(110)-oriented MgY₂Au surface [P4/mmm, tetragonal], slab thickness = 12.9 Å | MACE-MPA-0 (machine-learned potential) | surface energy: 0.9 J/m²
(001)-oriented TiSiGe surface [P2/c, monoclinic], slab thickness = 4.2 Å | r2SCAN meta-GGA | surface energy: 1.7 J/m²
(001)-oriented wolframite-type FeMoO₄ surface, slab thickness = 7.3 Å | HSE06 hybrid DFT (remark: doubtful: it includes the strain energy of another functional's geometry) | surface energy: 0.6 J/m²
ZrNi2Si [P63/mmc], (10-10) surface, 10.2 Å film | r2SCAN+rVV10 | surface energy: 3.0 J/m²
Ti2NbCN2 [I4mm], (100) surface, 9.1 Å film | r2SCAN meta-GGA | surface energy: 3.0 J/m²
(100)-oriented CoSn₄ surface [P4/nbm, tetragonal], slab thickness = 9.3 Å | HSE06 hybrid DFT (remark: doubtful: it includes the strain energy of another functional's geometry) | surface energy: 0.9 J/m²
(110)-oriented VW₈ surface [I4/mmm, tetragonal], slab thickness = 6.6 Å | PET-OMat-S (machine-learned potential) | surface energy: 3.2 J/m²
(101)-oriented CuInSn surface [P4₂/mmc, tetragonal], slab thickness = 14.6 Å | HSE06 hybrid DFT (remark: doubtful: it includes the strain energy of another functional's geometry) | surface energy: 0.6 J/m²
La2Pt6Zn [P-3m1], (0001) surface, 18.2 Å film | r2SCAN meta-GGA | surface energy: 0.9 J/m²
(112̄0)-oriented MgRh₄Zn₃ surface [R3̄m, rhombohedral], slab thickness = 8.5 Å | N12 (remark: doubtful: it includes the strain energy of another functional's geometry) | surface energy: 1.8 J/m²
(110)-oriented YbPb surface [P4/mmm, tetragonal], slab thickness = 7.5 Å | DFT (PBEsol) | surface energy: 0.7 J/m²
CrRu5 [Cm], (010) surface, 8.0 Å film | HSE06 hybrid DFT (remark: doubtful: it includes the strain energy of another functional's geometry) | surface energy: 3.4 J/m²
(110)-oriented MnAlSi surface [I4mm, tetragonal], slab thickness = 6.4 Å | PET-OMat-S (machine-learned potential) | surface energy: 1.7 J/m²
(101̄1)-oriented Au₆Cu₇ surface [R3̄m, rhombohedral], slab thickness = 4.2 Å | MACE-MPA-0 (machine-learned potential) | surface energy: 1.0 J/m²
CaPtGe [P21/c], (001) surface, 13.9 Å film | HISS (remark: doubtful: it includes the strain energy of another functional's geometry) | surface energy: 1.4 J/m²
(010)-oriented Mg₆S₅Se surface [C2/m, monoclinic], slab thickness = 5.5 Å | HSE06 hybrid DFT | surface energy: 1.2 J/m²
Y2Ni2Cu3 [C2/m], (100) surface, 8.8 Å film | r2SCAN meta-GGA | surface energy: 1.2 J/m²
SrIrSi [P4/nmm], (100) surface, 12.2 Å film | r2SCAN meta-GGA | surface energy: 1.2 J/m²
(100)-oriented ScZr₂In₃ surface [Cmmm, orthorhombic], slab thickness = 4.4 Å | MACE-MPA-0 (machine-learned potential) | surface energy: 1.1 J/m²
VRh5 [Cmmm], (010) surface, 11.2 Å film | SevenNet-l3i5 (machine-learned potential) | surface energy: 1.8 J/m²
(110)-oriented NbNi₂Al₃ surface [P4/mmm, tetragonal], slab thickness = 6.0 Å | DFT (PBEsol) | surface energy: 2.0 J/m²
HfTaCN [P3m1], (11-20) surface, 6.2 Å film | HSE06 hybrid DFT (remark: doubtful: it includes the strain energy of another functional's geometry) | surface energy: 3.3 J/m²
(001)-oriented MoAl₂ surface [Cmcm, orthorhombic], slab thickness = 7.3 Å | DFT (PBEsol) | surface energy: 2.4 J/m²
(100)-oriented Zn₃SSeTe surface [Imm2, orthorhombic], slab thickness = 4.0 Å | DFT (PBEsol) | surface energy: 0.3 J/m²